First-principles data

According to PBEsol, for the best-conducting or the mean polarisation, titanium(II) selenide in P63/mmc (wavelength: 633, thickness: 200) has an energy of the lowest plasmon for the best-conducting or the mean polarisation of 20.76 eV.

According to r2SCAN meta-GGA, Na3Nb3O12B2 in P-62m has a magnetic moment of 0.00 μB/atom.

According to r2SCAN meta-GGA, AlSbTe in Pnma has a magnetic moment of 0.00 μB/atom.

At the r2SCAN meta-GGA level, ordered PtCd0.5Zn0.5 in Pmmm shows a density of 15.06 g/cm³, an energy above competing phases of 37 meV/atom, a cohesive energy of 3.96 eV/atom and a states at Fermi level of 0.21 per eV per atom.

According to r2SCAN+D3, BeCH4Br2 in Aem2 has a calculated least direct gap of 6.41 eV.

At the r2SCAN+rVV10 level, AlRbS8 in I-4 shows a magnetic moment of 0.00 μB/atom.

At the r2SCAN meta-GGA level, GaPdLi in F-43m shows a share of sunlight that a flat surface absorbs of 23 %, a plasmonic quality −ε1/ε2 at 633 nm of 1.40, a reflectance at 633 nm of 77 %, a transmittance of daylight through a film 10 nm thick of 37 %, a contrast of the reflectance between polarisations at 633 nm of 0 points and a ratio of the second-greatest to the greatest of the three principal plasma energies of 1.

At the r2SCAN+rVV10 level, AlNb2Sc in Fm-3m shows a magnetic moment of 0.00 μB/atom.

At the r2SCAN+rVV10 level, AgCs2AsBr6 in Fm-3m shows an electron effective mass of 0.27 m_e.

At the r2SCAN+rVV10 level, LiWO3(OH)·H2O in P1 shows a calculated band gap of 3.10 eV.

According to r2SCAN+rVV10, CsNbO3 in Amm2 has a magnetic moment of 0.00 μB/atom.

According to r2SCAN+rVV10 with independent particles and HSE06's gap, at long wavelengths, Ta2Be2MgN4 in R-3m has a long-wave birefringence by independent particles of 0.565 and a long-wave refractive index by independent particles of 3.16.